Si(001)-(2×1) with no spectator adsorbates around the reaction site, reaction PH2* → PH* + H* (decomposition of an adsorbed fragment; the group's H moves to a surface Si atom that is two bonds from its site, and its P atom bonds to a surface Si atom that is two bonds from its site) at the two atoms of one dimer (Si-PH2 and Si-H), surface cell area 2.36 nm² by r²SCAN+rVV10 (remark: a bare dimer is flat rather than buckled in some state; its electronic state is in doubt) -> formed H-Si bond length in the final state (FS) 1.49 Å, formed P-Si bond length in the final state (FS) 2.39 Å